Calculated properties

r2SCAN+U predicts that monoclinic Ca2O8V3 (C2/m) has a K0 of 132 GPa.

r2SCAN+rVV10 predicts that trigonal Rb2SSe (P31m) has a K0 of 18 GPa.

r2SCAN meta-GGA predicts that monoclinic AlO5SrTa (C2/c) has a K0 of 129 GPa.

r2SCAN meta-GGA gives Ta7Nb8TlC16 (P-1) a K0 of 301 GPa.

r2SCAN meta-GGA gives ScHf5N5 (C2/m) a K0 of 240 GPa.

r2SCAN+rVV10 gives monoclinic CaO4Sr (C2) a K0 of 87 GPa.

r2SCAN meta-GGA predicts that orthorhombic Fe2O5Sr3 (Immm) has a K0 of 110 GPa.

DFT (PBEsol) predicts that cubic Al8NSb7 (F-43m) has a K0 of 56 GPa.